Calculated properties

At the DFT (r2SCAN) level, the (101̄1) face of rhombohedral MoTiC₂ (R3m, rhombohedral) shows a surface energy of 3.40 J/m².
At the DFT (r2SCAN) level, the (011̄5) face of rhombohedral Ta₄TiN₃ (R3̄m, rhombohedral) shows a surface energy of 2.15 J/m².
According to r2SCAN+rVV10, the (11-20) surface of In7P5Te3 (R3m) has a surface energy of 0.69 J/m².
According to r2SCAN+rVV10, the (101) face of orthorhombic InCdF₃ (Pnma, orthorhombic) has a surface energy of 0.42 J/m².
At the DFT (r2SCAN) level, the (11-23) surface of WMoO6 (R3m) (remark: may be polar) shows a surface energy of 1.04 J/m².
At the DFT (r2SCAN) level, the (111) face of orthorhombic Pd₅NiTi₂ (Cmcm, orthorhombic) (spin polarisation off) shows a surface energy of 2.02 J/m².
According to DFT (r2SCAN), the (111) face of monoclinic InAs₃O₉ (Cc, monoclinic) (remark: may be polar) has a surface energy of 0.77 J/m².
At the DFT (r2SCAN) level, the (134̄1) face of rhombohedral Ta₃GaAg₃KO₁₂ (R3̄, rhombohedral) shows a surface energy of 0.96 J/m².
According to DFT (r2SCAN), the (110) face of tetragonal AgAc₂LiO₄ (P4/mmm, tetragonal) has a surface energy of 0.62 J/m².
According to r2SCAN+rVV10, the (0001) surface of CaSn2Te4 (R-3m) has a surface energy of 0.18 J/m².
According to DFT (r2SCAN), the (010) face of orthorhombic SnAl₂BeN₄ (Pmn2₁, orthorhombic) has a surface energy of 1.83 J/m².
At the r2SCAN+rVV10 level, the (112) face of tetragonal Hf₃BiSi₃BO₁₆ (P4̄m2, tetragonal) shows a surface energy of 2.08 J/m².
At the DFT (r2SCAN) level, the (101) face of aragonite-type samarium orthoborate shows a surface energy of 1.16 J/m².
According to DFT (r2SCAN), the (202̄1) face of MAX-phase Ti₂GeC has a surface energy of 1.99 J/m².
According to r2SCAN+rVV10, the (001) face of monoclinic LuLa₄ON₄ (C2/m, monoclinic) has a surface energy of 1.08 J/m².
At the DFT (r2SCAN) level, the (110) surface of GeSiS3 (P21/c) shows a surface energy of 0.05 J/m².
According to DFT (r2SCAN), the (100) face of monoclinic Ti₃SrO₇ (P2₁/m, monoclinic) has a surface energy of 0.38 J/m².
At the DFT (r2SCAN) level, the (0001) surface of hexagonal Laves phase Mn2Co3Ge (P63/mmc) shows a surface energy of 1.78 J/m².
According to DFT (r2SCAN), the (101̄1) face of hexagonal ZnNiCe (P6̄2m, hexagonal) has a surface energy of 1.27 J/m².
According to r2SCAN+rVV10, the (100) face of monoclinic NbSnO₃F (P2₁/c, monoclinic) has a surface energy of 0.25 J/m².
According to r2SCAN+rVV10, the (213̄4) face of rhombohedral IrY₃O₆ (R3̄, rhombohedral) has a surface energy of 1.61 J/m².
At the DFT (r2SCAN) level, the (110) face of tetragonal Al₂GaMn (I4/mmm, tetragonal) shows a surface energy of 1.13 J/m².
According to DFT (r2SCAN), the (110) face of monoclinic FeCu₂S₃ (Cc, monoclinic) has a surface energy of 0.57 J/m².
At the DFT (r2SCAN) level, the (112) face of tetragonal AlGaAg₂Sc₄ (P4/mmm, tetragonal) shows a surface energy of 1.32 J/m².